With DFT (PBEsol), we obtain for an SnS-type monolayer of SnTe (at -1% biaxial strain, relaxed from a polar start) (remark: not checked against measurements; it has no polar well) a valence band edge Ev relative to the vacuum above the top surface of -3.853 eV and a conduction band minimum relative to the top vacuum level of -3.373 eV.
Calculations on a 5-layer stack of WS2 in AbA BcB CbC AcA CbC stacking (sites lettered from the bottom, anions in capitals) with r2SCAN+rVV10 (remark: not checked against measurements) yield an absolute Γ-point VBM position (referenced to the vacuum above) of -5.340 eV, a layer 1 character of the valence-band maximum (bottom layer = 1) of 6 %, a layer 2 character of the valence-band maximum (bottom layer = 1) of 28 %, a layer 3 character of the valence-band maximum (bottom layer = 1) of 39 %, a layer 4 character of the valence-band maximum (bottom layer = 1) of 22 % and a layer 5 character of the valence-band maximum (bottom layer = 1) of 5 %.
With rev-vdW-DF2, we obtain for a stack of MoSe2, MoSe2 and WSe2 (bottom to top) in AbA CaC BcB stacking (sites lettered from the bottom, anions in capitals, strained to a common lattice) (remark: not checked against measurements) a valence band edge Ev relative to the vacuum above the top surface of -5.155 eV and a conduction band minimum relative to the top vacuum level of -4.098 eV.
With r2SCAN meta-GGA, we obtain for the In2Se3 monolayer (α-In2Se3 type) (relaxed from a polar start, fourfold metal below and sixfold above) (remark: not checked against measurements) a valence band edge Ev relative to the vacuum above the top surface of -6.712 eV and a conduction band minimum relative to the top vacuum level of -5.516 eV.
Calculations on the AbA-CaC-AbA polytype of 3-layer MoS2 (sites lettered from the bottom, anions in capitals) with HSE06 on r2SCAN+rVV10 geometries (remark: not checked against measurements) yield an absolute Γ-point VBM position (referenced to the vacuum above) of -5.857 eV, a layer 1 character of the valence-band maximum (bottom layer = 1) of 22 %, a layer 2 character of the valence-band maximum (bottom layer = 1) of 56 %, a layer 3 character of the valence-band maximum (bottom layer = 1) of 22 %, a CB edge position (K point) vs. top vacuum level of -4.270 eV and a proportion of the conduction-band-edge state localised in layer 1 from the bottom of 0.00 %.
With r2SCAN+rVV10, we obtain for monolayer H-MoTe2 on a polar monolayer of α-In2Se3-type Ga2S3 (1×1 on 1×1 cells, the polar layer strained to fit, the polar layer's dipole away from H-MoTe2, which lies on its sixfold side) (remark: not checked against measurements) a K-point valence band edge referenced to the upper vacuum level of -5.088 eV, a layer 1 character of the valence-band maximum (bottom layer = 1) of 1 %, a layer 2 character of the valence-band maximum (bottom layer = 1) of 99 %, an EC(M) − E_vac,top of -4.768 eV, a proportion of the conduction-band-edge state localised in layer 1 from the bottom of 95 % and a proportion of the conduction-band-edge state localised in layer 2 from the bottom of 5 %.
Calculations on parallel-stacked bilayer InSe in the AbbA BccB configuration (at -1% biaxial strain, sites lettered from the bottom, anions in capitals) with r2SCAN+rVV10 (remark: not checked against measurements) yield a highest valence-band energy minus the top-side vacuum energy, at 0.19 of the way from the Γ point to the K point of -6.005 eV, a layer 1 character of the valence-band maximum (bottom layer = 1) of 50 %, a layer 2 character of the valence-band maximum (bottom layer = 1) of 50 %, a zone-center conduction-band minimum (CBM) measured from the upper-surface vacuum level of -4.296 eV, a proportion of the conduction-band-edge state localised in layer 1 from the bottom of 49 % and a proportion of the conduction-band-edge state localised in layer 2 from the bottom of 51 %.
With rev-vdW-DF2, we obtain for an R-stacked bilayer of trigonal prismatic MoSe2 with the top-layer anions directly above the bottom-layer metal atoms (at -2% biaxial strain, sites lettered from the bottom, anions in capitals) (remark: not checked against measurements) a valence band edge Ev relative to the vacuum above the top surface of -5.448 eV and a conduction band minimum relative to the top vacuum level of -4.221 eV.
Calculations on parallel-stacked bilayer GaS in the AbbA BccB configuration (sites lettered from the bottom, anions in capitals) with HSE06 on r2SCAN+rVV10 geometries (remark: not checked against measurements) yield a highest valence-band energy minus the top-side vacuum energy, at 0.17 of the way from the Γ point to the K point of -6.504 eV, a layer 1 character of the valence-band maximum (bottom layer = 1) of 50 %, a layer 2 character of the valence-band maximum (bottom layer = 1) of 50 %, an EC(M) − E_vac,top of -3.648 eV, a proportion of the conduction-band-edge state localised in layer 1 from the bottom of 48 % and a proportion of the conduction-band-edge state localised in layer 2 from the bottom of 52 %.
Calculations on monolayer GaSe-type AlS on a polar monolayer of α-In2Se3 (2×2 on √3×√3 cells, rotated by 30°, the polar layer strained to fit, the polar layer's dipole towards GaSe-type AlS, which lies on its fourfold side) with rev-vdW-DF2 (remark: not checked against measurements) yield a valence band edge Ev relative to the vacuum above the top surface of -5.362 eV and a conduction band minimum relative to the top vacuum level of -4.613 eV.
With DFT-LDA, we obtain for an R-stacked bilayer of trigonal prismatic WSe2 with the top-layer anions directly above the bottom-layer metal atoms (under a vertical pressure of 8 GPa, sites lettered from the bottom, anions in capitals) (remark: not checked against measurements) a valence band edge Ev relative to the vacuum above the top surface of -4.797 eV and a conduction band minimum relative to the top vacuum level of -3.984 eV.
Calculations on a single layer of SnS-type SnS (at -4% biaxial strain, relaxed from a polar start) with PBEsol with spin-orbit coupling (remark: not checked against measurements; it has no polar well) yield a valence band maximum relative to the vacuum above (at 0.71 of the way from Γ to X) of -4.421 eV and a zone-center conduction-band minimum (CBM) measured from the upper-surface vacuum level of -3.279 eV.
Calculations on a bilayer of α-In2Se3-type Ga2S3 (fourfold side down) in AbBcA CbBaC stacking (sites lettered from the bottom, anions in capitals) with HSE06 on r2SCAN+rVV10 geometries (remark: not checked against measurements) yield a valence band edge position EV relative to E_vac above the slab (at 0.31 of the path from Γ to M) of -7.507 eV, a layer 1 character of the valence-band maximum (bottom layer = 1) of 0.00 %, a layer 2 character of the valence-band maximum (bottom layer = 1) of 100 %, an EC(M) − E_vac,top of -6.418 eV, a proportion of the conduction-band-edge state localised in layer 1 from the bottom of 99 % and a proportion of the conduction-band-edge state localised in layer 2 from the bottom of 1 %.
Calculations on a 5-layer stack of BN in Ab Ca Bc Cb Bc stacking (sites lettered from the bottom, anions in capitals) with DFT-LDA (remark: not checked against measurements) yield a valence band edge Ev relative to the vacuum above the top surface of -6.126 eV and a conduction band minimum relative to the top vacuum level of -2.097 eV.
Calculations on a bilayer of WSSe (S-W-Se from the bottom) on WSe2 in AbA BcB stacking (sites lettered from the bottom, anions in capitals, strained to a common lattice) with DFT-LDA (remark: not checked against measurements) yield a valence band edge Ev relative to the vacuum above the top surface of -4.675 eV and a conduction band minimum relative to the top vacuum level of -3.633 eV.
With HSE06 on r2SCAN+rVV10 geometries, we obtain for a parallel bilayer of H-MoTe2 in AbA BcB stacking (at +4% biaxial strain, sites lettered from the bottom, anions in capitals) (remark: not checked against measurements) an absolute Γ-point VBM position (referenced to the vacuum above) of -5.007 eV, a layer 1 character of the valence-band maximum (bottom layer = 1) of 46 %, a layer 2 character of the valence-band maximum (bottom layer = 1) of 54 %, a CB edge position (K point) vs. top vacuum level of -4.312 eV, a proportion of the conduction-band-edge state localised in layer 1 from the bottom of 100 % and a proportion of the conduction-band-edge state localised in layer 2 from the bottom of 0.00 %.
With rev-vdW-DF2, we obtain for an antiparallel bilayer of HfS2 on ZrS2 in AbC BaC stacking (sites lettered from the bottom, anions in capitals, strained to a common lattice) (remark: not checked against measurements) a valence band edge Ev relative to the vacuum above the top surface of -6.542 eV and a conduction band minimum relative to the top vacuum level of -5.546 eV.
Calculations on a stack of MoS2, MoS2 and WS2 (bottom to top) in AbA CaC BcB stacking (sites lettered from the bottom, anions in capitals, strained to a common lattice) with HSE06 on r2SCAN+rVV10 geometries (remark: not checked against measurements) yield an absolute Γ-point VBM position (referenced to the vacuum above) of -5.708 eV, a layer 1 character of the valence-band maximum (bottom layer = 1) of 18 %, a layer 2 character of the valence-band maximum (bottom layer = 1) of 52 %, a layer 3 character of the valence-band maximum (bottom layer = 1) of 30 %, a CB edge position (K point) vs. top vacuum level of -4.153 eV and a proportion of the conduction-band-edge state localised in layer 1 from the bottom of 0.00 %.
With DFT-LDA, we obtain for an antiparallel bilayer of GaS on H-MoTe2 in AbA BaaB stacking (sites lettered from the bottom, anions in capitals, strained to a common lattice) (remark: not checked against measurements) a valence band edge Ev relative to the vacuum above the top surface of -5.198 eV and a conduction band minimum relative to the top vacuum level of -4.015 eV.
With HSE06 on r2SCAN+rVV10 geometries, we obtain for a 3-layer stack of WSi2N4 in AbBcBbA CaAbAaC AcCbCcA stacking (sites lettered from the bottom, anions in capitals) (remark: not checked against measurements) an absolute Γ-point VBM position (referenced to the vacuum above) of -5.505 eV, a layer 1 character of the valence-band maximum (bottom layer = 1) of 3 %, a layer 2 character of the valence-band maximum (bottom layer = 1) of 59 %, a layer 3 character of the valence-band maximum (bottom layer = 1) of 39 %, a CB edge position (K point) vs. top vacuum level of -2.954 eV and a proportion of the conduction-band-edge state localised in layer 1 from the bottom of 100 %.
Calculations on a parallel heterobilayer of PtSe2 on HfSe2 with AbC AbC stacking (sites lettered from the bottom, anions in capitals, strained to a common lattice) with DFT-LDA (remark: not checked against measurements) yield a valence band edge Ev relative to the vacuum above the top surface of -5.615 eV and a conduction band minimum relative to the top vacuum level of -5.392 eV.
Calculations on an antiparallel bilayer of H-WTe2 on H-MoTe2 in AbA CbC stacking (sites lettered from the bottom, anions in capitals, strained to a common lattice) with rev-vdW-DF2 with spin-orbit coupling (remark: not checked against measurements) yield a K-point valence band edge referenced to the upper vacuum level of -4.636 eV, a layer 1 character of the valence-band maximum (bottom layer = 1) of 1 %, a layer 2 character of the valence-band maximum (bottom layer = 1) of 99 %, a CB edge position (K point) vs. top vacuum level of -3.922 eV, a proportion of the conduction-band-edge state localised in layer 1 from the bottom of 99 % and a proportion of the conduction-band-edge state localised in layer 2 from the bottom of 1 %.
Calculations on a parallel bilayer of CdI2-type ZnCl2 on H-MoTe2 in AbA CaB stacking (sites lettered from the bottom, anions in capitals, strained to a common lattice) with DFT-LDA (remark: not checked against measurements) yield a valence band edge Ev relative to the vacuum above the top surface of -4.977 eV and a conduction band minimum relative to the top vacuum level of -3.729 eV.
With HSE06 on r2SCAN+rVV10 geometries, we obtain for a 3-layer stack of GaSe in AbbA BaaB AbbA stacking (sites lettered from the bottom, anions in capitals) (remark: not checked against measurements) a valence band edge position EV relative to E_vac above the slab (at 0.12 of the path from Γ to M) of -5.823 eV, a layer 1 character of the valence-band maximum (bottom layer = 1) of 25 %, a layer 2 character of the valence-band maximum (bottom layer = 1) of 51 %, a layer 3 character of the valence-band maximum (bottom layer = 1) of 25 %, a zone-center conduction-band minimum (CBM) measured from the upper-surface vacuum level of -3.570 eV and a proportion of the conduction-band-edge state localised in layer 1 from the bottom of 29 %.
With optB86b-vdW, we obtain for the AbC/AcB structure of antiparallel (AP) bilayer HfS2 (under a vertical pressure of 2 GPa, sites lettered from the bottom, anions in capitals) (remark: not checked against measurements) a valence band edge Ev relative to the vacuum above the top surface of -6.418 eV and a conduction band minimum relative to the top vacuum level of -5.302 eV.
With DFT (PBEsol), we obtain for an SnS-type monolayer of SnSe (relaxed from a polar start) (remark: not checked against measurements; it has no polar well) a valence band edge Ev relative to the vacuum above the top surface of -4.160 eV and a conduction band minimum relative to the top vacuum level of -3.517 eV.
With optB86b-vdW, we obtain for the HfS2(1L)/Ga2S3(1L) stack (polar Ga2S3, α-In2Se3 prototype) (1×1 on 1×1 cells, the polar layer strained to fit, the polar layer's dipole towards HfS2, which lies on its fourfold side) (remark: not checked against measurements) a valence band edge Ev relative to the vacuum above the top surface of -5.549 eV and a conduction band minimum relative to the top vacuum level of -5.321 eV.
Calculations on a bilayer of α-In2Se3-type In2S3 (fourfold side down) on α-In2Se3-type In2S3 (fourfold side up) in AcBbA BaAcB stacking (sites lettered from the bottom, anions in capitals) with rev-vdW-DF2 with spin-orbit coupling (remark: not checked against measurements; a layer's own planes slip at some shifts, so it may keep its form only by symmetry) yield a valence band edge position EV relative to E_vac above the slab (at 0.29 of the path from Γ to M) of -7.184 eV, a layer 1 character of the valence-band maximum (bottom layer = 1) of 50 %, a layer 2 character of the valence-band maximum (bottom layer = 1) of 50 %, a zone-center conduction-band minimum (CBM) measured from the upper-surface vacuum level of -6.277 eV, a proportion of the conduction-band-edge state localised in layer 1 from the bottom of 50 % and a proportion of the conduction-band-edge state localised in layer 2 from the bottom of 50 %.
Calculations on a bilayer of WSSe (S-W-Se from the bottom) on WSSe (Se-W-S from the bottom) in AbA CbC stacking (sites lettered from the bottom, anions in capitals) with rev-vdW-DF2 with spin-orbit coupling (remark: not checked against measurements) yield an absolute Γ-point VBM position (referenced to the vacuum above) of -4.746 eV, a layer 1 character of the valence-band maximum (bottom layer = 1) of 50 %, a layer 2 character of the valence-band maximum (bottom layer = 1) of 50 %, a conduction band minimum at 0.55 of the way along Γ–K relative to the top vacuum level of -3.686 eV, a proportion of the conduction-band-edge state localised in layer 1 from the bottom of 50 % and a proportion of the conduction-band-edge state localised in layer 2 from the bottom of 50 %.